{"compound": "(10-10)-oriented Y2PdAs2 surface", "space_group": "P63mc", "system": "14.7 Å thin film", "method": "HSE06", "theoretical energy gap [eV]": 0.0}
{"compound": "SmCuSi", "space_group": "P63/mmc", "method": "HSEsol", "theoretical energy gap [eV]": 0.0}